crystal & space group & case & theory & remark & result \\
\hline
ZnCd$_{4}$SSe$_{4}$ & No. 160 & - & r²SCAN & - & harmonic mean of the directional hole effective masses 0.294 m₀ \\
PdNiZnIn & F-43m & (110) surface, 6.5 Å film & LDA & doubtful: it includes the strain energy of another functional's geometry & surface energy per unit area 1.58 J m-2 \\
Cs2As2P & Fmmm & - & rSCAN & doubtful: it includes the strain energy of another functional's geometry & excess enthalpy over a mechanical mixture of Fmmm Cs$_{2}$As$_{3}$ and Fmmm Cs$_{2}$P$_{3}$ 19.78 meV per atom \\
antiperovskite SnSr$_{3}$O & No. 221 & - & AM05 & - & formation energy from the elements -1.63 eV per atom \\